Computed values

Compound	Space group	Method	Result	measured
CuFeGa2Te4	P3m1, No. 156	r²SCAN+rVV10	density 5.74 g/cm³; cohesive energy 3.38 eV/atom; states at Fermi level 0.282 per eV per atom	-
Mg2IrPt	Fm-3m	PBEsol	density 12.19 g/cm³; states at Fermi level 0.32 per eV per atom	-
BaBiPd	P6_3/mmc, No. 194	r²SCAN+rVV10	density 8.03 g/cm³; energy above competing phases 6 meV/atom; cohesive energy 3.91 eV/atom; states at Fermi level 0.88 per eV per atom	-
AsI2LaLi2	I4/mmm, No. 139	r²SCAN+rVV10	density 4.63 g/cm³; cohesive energy 3.68 eV/atom	-
InLi2Pb	P4/mmm, No. 123	PBEsol	density 6.90 g/cm³; states at Fermi level 0.35 per eV per atom	-
Ga3P2Si5	R3m, No. 160	r²SCAN	density 3.33 g/cm³; energy above competing phases 28 meV/atom; cohesive energy 4.04 eV/atom; states at Fermi level 0.11 per eV per atom	-
Ca5Ga3	I4/mcm	r²SCAN	density 2.92 g/cm³; energy above competing phases 6 meV/atom; cohesive energy 2.80 eV/atom; states at Fermi level 0.55 per eV per atom	-
BiBrClI	Pnma, No. 62	r²SCAN+D4	density 5.03 g/cm³; energy above competing phases 39 meV/atom	-
ScS	P-6m2	r²SCAN	density 3.51 g/cm³; energy above competing phases 109 meV/atom; cohesive energy 5.51 eV/atom; states at Fermi level 0.28 per eV per atom	ScS (Fm-3m): density 3.59 g/cm³ (pycnometry)
Br2O3TeZn2	Pccn, No. 56	r²SCAN+rVV10	density 4.84 g/cm³; energy above competing phases -21 meV/atom; cohesive energy 3.43 eV/atom	density 4.725 g/cm³ (orthorhombic, single crystal, calculated from X-ray cell)
Ru2Ta5V	I4/mmm, No. 139	r²SCAN+rVV10	density 15.02 g/cm³; cohesive energy 7.80 eV/atom; states at Fermi level 0.45 per eV per atom	-
Al2CaGd2O7	I4/mmm, No. 139	r²SCAN	density 6.53 g/cm³; energy above competing phases 15 meV/atom; cohesive energy 6.60 eV/atom	-
Co3MnSnV	C2/m, No. 12	r²SCAN	density 8.62 g/cm³; energy above competing phases 12 meV/atom; cohesive energy 4.37 eV/atom; states at Fermi level 0.27 per eV per atom	-
AlSnTe	R-3m	r²SCAN+rVV10	density 4.65 g/cm³; energy above competing phases 45 meV/atom; cohesive energy 3.49 eV/atom	-
AuLi3N4	R-3m, No. 166	r²SCAN	density 5.24 g/cm³; cohesive energy 3.73 eV/atom; states at Fermi level 0.245 per eV per atom	-
Cl3CsLi2	I4/mmm, No. 139	r²SCAN+rVV10	density 2.98 g/cm³; energy above competing phases 4 meV/atom; cohesive energy 3.52 eV/atom	-
Cu4KSb2	R-3m, No. 166	r²SCAN	density 6.17 g/cm³; energy above competing phases 6 meV/atom; cohesive energy 3.24 eV/atom; states at Fermi level 0.24 per eV per atom	-
BaPdSr3	Pm-3m, No. 221	r²SCAN	density 3.61 g/cm³; energy above competing phases 23 meV/atom; cohesive energy 2.58 eV/atom; states at Fermi level 0.58 per eV per atom	-
HfNiP	P-6m2	r²SCAN	density 10.36 g/cm³; cohesive energy 5.96 eV/atom; states at Fermi level 0.542 per eV per atom	-
CF2Ti2	R-3m, No. 166	r²SCAN+rVV10	density 4.32 g/cm³; energy above competing phases -28 meV/atom; cohesive energy 6.30 eV/atom; states at Fermi level 0.39 per eV per atom	-
Bi2SrZn	I4/mmm, No. 139	r²SCAN+rVV10	density 8.10 g/cm³; energy above competing phases 17 meV/atom; cohesive energy 2.72 eV/atom; states at Fermi level 0.16 per eV per atom	-
NaSe2Ta	P6_3/mmc, No. 194	r²SCAN	density 7.45 g/cm³; energy above competing phases -5 meV/atom; cohesive energy 4.62 eV/atom	-
CsN2Nb	I-42d, No. 122	r²SCAN	density 4.98 g/cm³; energy above competing phases -237 meV/atom; cohesive energy 5.18 eV/atom	-
Al5LiTi2	P4/mmm, No. 123	r²SCAN	density 3.20 g/cm³; energy above competing phases 35 meV/atom; cohesive energy 3.99 eV/atom; states at Fermi level 0.31 per eV per atom	-
Cu2NaS4V	P-42m, No. 111	r²SCAN	density 2.77 g/cm³; energy above competing phases 16 meV/atom; cohesive energy 4.05 eV/atom	-
PSSe2Tl	Cmmm, No. 65	r²SCAN+rVV10	density 5.02 g/cm³; energy above competing phases 69 meV/atom; cohesive energy 3.12 eV/atom	-
K2Se4W	Pnma, No. 62	r²SCAN+rVV10	density 4.45 g/cm³; energy above competing phases -48 meV/atom; cohesive energy 3.95 eV/atom	-
AgK2O5V	P2_1/m, No. 11	r²SCAN+rVV10	density 3.36 g/cm³; energy above competing phases 59 meV/atom; cohesive energy 4.48 eV/atom	-
HfNOSc	P4/mmm, No. 123	r²SCAN	density 9.30 g/cm³; energy above competing phases 206 meV/atom; cohesive energy 6.95 eV/atom; states at Fermi level 0.38 per eV per atom	-
RbNaSiO3	Cmce	r²SCAN	density 3.02 g/cm³; energy above competing phases 64 meV/atom; cohesive energy 4.96 eV/atom	-
CuGeI2	P-3m1, No. 164	r²SCAN+rVV10	density 5.42 g/cm³; energy above competing phases 63 meV/atom; cohesive energy 2.94 eV/atom	-
Pb5O3(CO3)2	P21/c	r²SCAN+rVV10	density 7.13 g/cm³; energy above competing phases 31 meV/atom; cohesive energy 4.95 eV/atom	-